When substitutional Ba on the K site (8-fold site) in As₃K₂ in No. 69 (1 of 12 replaced) is calculated with SevenNet-l3i5 (machine-learned potential), the substitution energy is -1.11 eV.

We ran DFT-LDA on GeMg₂O₈Zn₄ in No. 139 and found that its mean atomic volume is 9.8 Å³ per atom.

We ran r2SCAN meta-GGA on a neutral Cs-on-K antisite defect in Cl₆Cs₂KRh in No. 225 (40 atoms/cell) and found that its calculated maximum gap around the Fermi energy is 1.982 eV and its calculated ε(lowest unoccupied) − ε(highest occupied) is 1.982 eV.

When the (110) surface of Mg3Y2Sc in P4/mmm (10.4 Å film) is calculated with r2SCAN meta-GGA, the surface energy γ is 1.09 J/m^2.

When CoCr₇ in No. 123 (intermediate pair configuration) is calculated with GGA-PBEsol (remark: doubtful), the mean density of states in a window of roughly ±0.4 eV centred on EF is 0.899 states/eV per atom, the spin polarisation near the Fermi level is 23.40 %, the net spin magnetic moment per cell is 5.24 μ_B and the largest on-site spin moment is 1.056 μ_B.

We ran rev-vdW-DF2 on W substituting for Mo (site 2 of 2) in ZrMo3S8 in P-6m2 (1 in 9) and found that its mean density of states in a window of roughly ±0.4 eV centred on EF is 0.146 states/eV per atom.

When the (100) face of Ga₂IrLaPd in No. 129 (4.3 Å slab) is calculated with HSE06 hybrid DFT, the calculated energy gap is 0.00 eV.

We ran HISS on the (010) face of AlCdCuS₃ in No. 8 (5.7 Å slab) and found that its calculated energy gap is 2.67 eV.

When the (100) face of CuHfP₂ in No. 129 (10.6 Å slab) is calculated with N12 (remark: doubtful: it includes the strain energy of another functional's geometry), the surface energy γ is 1.63 J/m^2.

We ran GGA-PBEsol on substitutional Ni on the Cu site (site 1 of 2) in famatinite Cu₃S₄Sb in No. 121 (1 of 12 replaced) and found that its mean density of states in a window of roughly ±0.4 eV centred on EF is 0.396 states/eV per atom.

We ran GGA-PBEsol on Ti substituting for Co in fluorite-type CoSi2 in Fm-3m (1 in 8) and found that its mean density of states in a window of roughly ±0.4 eV centred on EF is 0.307 states/eV per atom.

When a neutral Ni vacancy (site 2 of 3) in Ni6Sb in P4/mmm (28-atom cell) is calculated with r2SCAN+rVV10, the mean density of states in a window of roughly ±0.4 eV centred on EF is 0.953 states/eV per atom, the spin polarisation near the Fermi level is -54.89 %, the net spin magnetic moment per cell is 11.02 μ_B and the largest on-site spin moment is 0.907 μ_B.

We ran GGA-PBEsol on the (110) face of AgAuMn in No. 107 (7.1 Å slab) and found that its net magnetic moment μ is 1.40 μB per atom.

We ran r2SCAN+D3(BJ)-ATM on substitutional W on the Si site in O₃SiZn ilmenite (1 of 8 replaced) and found that its calculated maximum gap around the Fermi energy is 2.916 eV.

We ran DFT-LDA on AgHfTa in No. 129 (remark: doubtful: it includes the strain energy of another functional's geometry) and found that its formation energy is -0.07 eV atom⁻¹.

We ran GGA-PBEsol on CaMgP in No. 139 and found that its formation energy is -0.88 eV atom⁻¹.

When a film with its surfaces parallel to the (001) planes of Ag₆Au₃In₂ (around 10 Å in thickness, indices relative to the ordered structure's axes, outermost Ag exchanged for Cu) is calculated with HISS, the calculated energy gap is 0.00 eV.

When the (110) face of AlCoMnPt in No. 216 (8.4 Å slab) is calculated with PBEsol+DMFT, the calculated energy gap is 0.00 eV.

We ran PET-OMat-S (machine-learned potential) on Ge₂Pd₆S in No. 189 and found that its wavenumber of the lowest-lying optical phonon at the Brillouin zone centre (negative if imaginary) is 73.79 cm-1.

We ran PET-OMat-S (machine-learned potential) on Nb3VCu8 in C2/m and found that its aggregate shear-wave velocity VS is 2.117 km/s and its θD from elastic constants is 298.3 K.

We ran HSE06 hybrid DFT on Al₂AsHf₄Ni₄Sb in No. 82 and found that its bulk modulus B0 is 142 GPa.

When a neutral vacancy on the Al sublattice (site 1 of 3) in Al₃As₆GaIn₂ in No. 156 (36 atoms/cell) is calculated with mBEEF, the calculated maximum gap around the Fermi energy is 0.258 eV and the calculated ε(lowest unoccupied) − ε(highest occupied) is 0.000 eV.

We ran rVV10 on a neutral native Cu interstitial in CuNbSe₂ in No. 186 (relative to the pure elements, supercell of 32 atoms) (remark: doubtful: it includes the strain energy of another functional's geometry) and found that its formation energy is 1.85 eV.

When the (110) face of MgPtRhSc in No. 216 (4.5 Å slab) is calculated with r2SCAN+SOC, the work function φ is 4.02 eV.